Relaxed structures from a DFT study of the aqueous oxidation of the Al-Sb bond of Al(OH)2(H2O)-SbH2 (a cluster model of AlSb) by Br2; 3 further explicit waters, one-step oxidation

They can include metastable forms and fragments. Learned potentials proposed many of the starting structures.

The products' complex (1 Al, 2 Br, 12 H, 6 O and 1 Sb atoms, singlet), relaxed in B3LYP-D4 in a continuum of water:
22
pbc="F F F"
O -1.581 0.102 -1.103
Al -1.036 1.142 0.195
O 0.576 0.708 1.078
O -1.839 2.593 0.756
Sb 0.589 -2.686 -0.026
Br -1.774 -3.17 1.56
Br 2.776 -2.397 -1.856
O 0.163 2.117 -1.055
O -1.993 0.117 1.572
O 2.466 0.738 -0.744
H -2.247 -0.567 -0.9
H 0.573 -0.044 1.694
H 1.411 0.642 0.525
H -1.533 3.432 0.387
H 0.963 -4.362 0.104
H -0.396 -2.989 -1.398
H 1.049 1.71 -1.22
H -0.218 2.336 -1.921
H -1.926 -0.869 1.612
H -2 0.442 2.488
H 3.332 1.154 -0.608
H 2.643 -0.145 -1.14

The products' complex (1 Al, 2 Br, 12 H, 6 O and 1 Sb atoms, singlet), relaxed in B3LYP-D4 in a continuum of water:
22
pbc="F F F"
O -1.608 0.634 -0.377
Al -0.193 0.217 0.941
O 0.911 -0.451 -0.368
O 0.6 1.994 0.584
Sb 1.198 0.095 -2.585
Br 1.909 0.211 -5.354
Br -2.788 -2.148 -1.437
O -0.975 -1.588 1.15
O 1.218 -0.242 2.25
O -1.103 0.881 2.331
H -2.038 -0.147 -0.824
H 1.306 -1.316 -0.187
H 0.089 2.764 0.886
H 0.966 2.22 -0.288
H 0.786 -1.542 -2.885
H 2.842 -0.306 -2.3
H -1.549 -1.671 1.93
H -1.501 -1.943 0.382
H -1.362 1.248 -1.09
H 1.164 0.182 3.123
H 2.148 -0.208 1.974
H -2.02 1.118 2.147
